Calculated properties

Within PET-MAD-S 1.6+D3(BJ) (machine-learned potential), Zn₆SeO₅ (P31m, #157) is found to have a lattice thermal conductivity at room temperature, averaged over x, y and z of 9.767 W/m-K, a lattice contribution to the thermal conductivity normal to the c axis at room temperature of 9.595 W/m-K, a lattice thermal conductivity κ_L along c at room temperature of 10.11 W/m-K and an isotopically pure lattice thermal conductivity κ_pure at room temperature, averaged over x, y and z of 10.18 W/m-K.

SrCO₃ (R3m, #160) (uniaxial [11̄00] strain of +2%) was studied in HSE06 hybrid DFT, where its calculated E_g^dir equals 6.486 eV, its energy relative to the unstrained structure equals 1.820 meV/atom and its uniaxial normal stress (compression negative) equals 2.210 GPa.

YTaAl (P4/nmm) was studied in MACE-MPA-0 (machine-learned potential), where its E_f equals -0.2 eV/atom.

Within r2SCAN meta-GGA, RuW₃O₈ (Immm, #71) is found to have a volume of 11 Å³ per atom.

In₅As₃O₃ (Pmm2, #25) was studied in DFT (PBEsol), where its G_Hill equals 15.46 GPa, its Young's modulus (Voigt–Reuss–Hill average) equals 41.77 GPa, its largest normal-mode wavenumber at the simulation cell's Brillouin-zone center equals 755.3 cm^-1, its ν (Hill average) equals 0.351, its isotropic aggregate V_P equals 3.649 km/s and its isotropic aggregate V_S equals 1.750 km/s.

GaPSe₄ (P4̄2c, #112) (1.5 GPa) was studied in PET-OMat-S+D3(BJ) (machine-learned potential), where its volume equals 25 Å³ per atom.

PtMnSe4 (P2/m) was studied in rVV10 (remark: not the ground state), where its G_Hill equals 23.17 GPa, its Young's modulus (Voigt–Reuss–Hill average) equals 59.30 GPa, its largest local magnetic moment (spin contribution) equals 2.965 μ_B and its ν (Hill average) equals 0.280.

Within optB88-vdW, LaInS₃ (Pnma, #62) is found to have a CBM effective mass of 0.88 mₑ.

ScAg3As2O8 (C2/m) was studied in r2SCAN meta-GGA, where its lattice parameter along the a axis equals 9.065 Å, its b-axis lattice constant equals 5.735 Å, its unit-cell parameter c equals 7.209 Å, its density ρ equals 5.743 g/cm3, its average nearest-neighbor distance equals 1.837 Å and its β (conventional cell) equals 94.27 °.

Within HSE06 hybrid DFT, Ti₃Mo₂Si₂C₇ (R3m, #160) (biaxially strained by -1.5% in the (0001) plane) is found to have an energy relative to the unstrained structure of 6.836 meV/atom and an average in-plane normal stress (+ tensile, − compressive) of -6.301 GPa.

Within r2SCAN meta-GGA, NaGeH₃ (R3m, #160) is found to have a calculated E_g^dir of 2.901 eV.

Ge₅S₂SeTe₂ (C2/m, #12) was studied in r2SCAN meta-GGA, where its density ρ equals 5.508 g/cm3, its average nearest-neighbor distance equals 2.748 Å, its lattice parameter along the a axis equals 13.33 Å, its b-axis lattice constant equals 4.019 Å, its unit-cell parameter c equals 9.817 Å and its β (conventional cell) equals 119.2 °.

Within DFT (PBEsol), NbPtGa (F4̄3m, #216) (remark: doubtful) is found to have a hole eff. mass (directional harmonic avg.) of 0.174 mₑ.

CdZn₃Se₃Te (Cm, #8) (uniaxial [001] strain of -1.5%) was studied in MACE-MPA-0 (machine-learned potential) (remark: without LO-TO splitting), where its highest-frequency Γ mode without LO–TO splitting equals 186 cm^-1.

CuC₄N₂H₄Cl₂ (C2/m, #12) (6 GPa) was studied in PBEsol+DMFT, where its maximum long-time d-shell magnetic moment in the paramagnetic phase equals 0.702 μ_B and its largest instantaneous d-shell magnetic moment equals 0.859 μ_B.

Within BLYP, CaZn₃O₄ (P4̄m2, #115) is found to have a calculated E_g^dir of 1.422 eV.

Nb₄InGaC₂ (P6̄m2, #187) was studied in HISS, where its calculated E_gap equals 0.0 eV.

Within AM05, Zr₂CO (R3̄m, #166) (uniaxial [0001] strain of +1%) is found to have a volume of 12 Å³ per atom.

ZnCd2C3N6 (C2/m) was studied in DFT (PBEsol) (remark: doubtful), where its CBM effective mass equals 0.71 mₑ.

RbMoSeO₆ (P312, #149) (uniaxial [112̄0] strain of +3%) was studied in DFT (PBEsol), where its electronic DOS in a window of about ±0.2 eV centered on the Fermi energy equals 0.195 states/eV per atom, its energy relative to the unstrained structure equals 4.079 meV/atom and its uniaxial normal stress (compression negative) equals 3.195 GPa.

Within BEEF-vdW, Cr3PtN (Pm-3m) (remark: not the ground state; doubtful) is found to have a frequency of the lowest Γ-point optical mode (negative values denote imaginary frequencies) of -99.27 cm^-1.

Within LC-ωPBE, Li₂SiSeS₂ (Cc, #9) is found to have a G_Hill of 18.61 GPa, a Young's modulus (Voigt–Reuss–Hill average) of 48.04 GPa, a largest normal-mode wavenumber at the simulation cell's Brillouin-zone center of 619.8 cm^-1, a mixing energy relative to Li₂SiSe₃ and Li₂SiS₃ in the Cc structure of -9.329 meV/atom, a ν (Hill average) of 0.291 and an isotropic aggregate V_P of 4.984 km/s.

cubic AlAs was studied in RS-DDH, where its calculated E_gap equals 2.1 eV. Experimentally, AlAs (F-43m) has a band gap of 2.16 eV (cubic, indirect).

Within PET-OMat-S (machine-learned potential), Ta₂W₂Al (I4/mmm, #139) (at the lattice parameters of Ta₂W₂Cu) is found to have a frequency of the lowest Γ-point optical mode (negative values denote imaginary frequencies) of 99.12 cm^-1.

Ga₂Si₂O₇ (Fd3̄m, #227) was studied in DFT (PBEsol), where its calculated E_g^dir equals 2.164 eV.

CuIn (P6/mmm, #191) was studied in SCAN, where its electronic DOS in a window of about ±0.2 eV centered on the Fermi energy equals 0.309 states/eV per atom.

Sr₂Zn₃ (P3̄m1, #164) was studied in HSE06 hybrid DFT, where its calculated E_gap equals 0.0 eV.

Within DFT (PBEsol), ordered Mo₀.₇₅W₀.₂₅O₃ (Cm, #8) (2 GPa) is found to have a frequency of the lowest Γ-point optical mode (negative values denote imaginary frequencies) of -65.00 cm^-1.

Within DFT (PBEsol), MgTiAuAg (F4̄3m, #216) is found to have an elastic modulus C44 of 76.61 GPa, a directionally averaged bare plasma frequency of 3.638 eV, a ρ × λ (directional average) of 15.33 10⁻¹⁶ Ω m², a ν (Hill average) of 0.339, an isotropic aggregate V_P of 4.339 km/s and an isotropic aggregate V_S of 2.144 km/s.

Within HISS, TiNb₂WN₄ (Pmm2, #25) is found to have a calculated E_gap of 0.0 eV.

Within r2SCAN+rVV10, ZrNbAl₄ (F4̄3m, #216) (biaxially strained by -0.5% in the (001) plane) is found to have a volume of 16 Å³ per atom.

SrTa₂S₅O (Cm, #8) (uniaxial [001] strain of +1%) was studied in DFT (PBEsol) (remark: doubtful), where its one-third of the trace of the high-frequency dielectric tensor equals 8.595 and its directionally averaged long-wavelength refractive index equals 2.932.